DFT results

BaMg₂Cu (Cmcm) | DFT (r2SCAN) | ⟨V_Bader⟩(Ba): 32.2 Å^3 | ⟨V_Bader⟩(Mg): 17.5 Å^3 | ⟨V_Bader⟩(Cu): 42.9 Å^3
Cu5ZnGa2 (P4/mmm) | DFT (r2SCAN) | ε″ (interband, 3 eV): 14 | ε″ (interband, 5 eV): 6.9
RbCuScCl6 (C2) | r²SCAN+rVV10 | E_form: -1.89 eV/atom
PtGa2Al (Cmcm) | DFT (r2SCAN) | L*: 81 | color coordinate a*: 0.00 | CIELAB b* (+ yellow, − blue): -2 | CIE 1976 a,b chroma: 2
GaGeBr₅ (Cc) | r²SCAN+rVV10 | number of electrons in occupied 4s states per Ga atom: 1.0 | barycentre of the filled part of the Ga 4s band referenced to the valence band edge Ev: -7.69 eV | number of electrons in occupied 4p states per Ga atom: 1.6 | number of electrons in occupied 4s states per Ge atom: 1.9 | barycentre of the filled part of the Ge 4s band referenced to the valence band edge Ev: -6.00 eV | number of electrons in occupied 4p states per Ge atom: 1.7
CaMg₉Ag₃ (C2/m) | DFT (r2SCAN) | volume-specific absorption cross-section σ_abs/V of a small sphere in H₂O (400–700 nm): 16 μm²/μm³ | volume-specific absorption cross-section σ_abs/V of a small sphere in H₂O (700–1350 nm): 2.3 μm²/μm³
IrBiSb (P21/c) | DFT (r2SCAN) | electronic band gap at the r2SCAN level without SOC: 0.07 eV
Sc₂AsS (P6₃/mmc) | DFT (r2SCAN) | elastic modulus c11: 166 GPa | elastic modulus c12: 51.9 GPa | elastic modulus c13: 60.5 GPa | elastic modulus c33: 187 GPa | elastic modulus c44: 73.2 GPa
Hf3Ir2AuAl3 (P-62m) | DFT (r2SCAN) | number of electrons in occupied 5d states per Hf atom: 3.0 | normalized first moment of the occupied Hf 5d projected density of states about EF: -3.08 eV | number of electrons in occupied 5d states per Ir atom: 8.0 | normalized first moment of the occupied Ir 5d projected density of states about EF: -3.42 eV | number of electrons in occupied 5d states per Au atom: 9.5 | normalized first moment of the occupied Au 5d projected density of states about EF: -6.47 eV
NbV2B4 (Immm) | DFT (r2SCAN) | ε″ (interband, 0.5 eV): 52 | ε″ (interband, 0.75 eV): 45 | ε″ (interband, 1 eV): 34 | ε″ (interband, 1.25 eV): 31 | ε″ (interband, 1.5 eV): 26 | ε″ (interband, 2 eV): 20
NpNiAsN (P4/nmm) | DFT (r2SCAN) | average volume per atom: 15.5 A^3/atom
Sc₂Al₃Si₂ (C2/m) | DFT (r2SCAN) | elastic modulus c11: 217 GPa | elastic modulus c12: 53.5 GPa | elastic modulus c13: 37.8 GPa | elastic modulus c22: 196 GPa | elastic modulus c23: 70.9 GPa | elastic modulus c33: 188 GPa